Calculated properties

ordered InSe0.5S0.5 (P3m1), free-standing 2D crystal, 1-layer slab
functional: PBEsol+D3(BJ)
remark: doubtful
VBM depth below vacuum: 6.45 eV

ordered BiSbS1.5Te1.5, free-standing 2D crystal
functional: r²SCAN
remark: doubtful
VBM depth below vacuum: 6.25 eV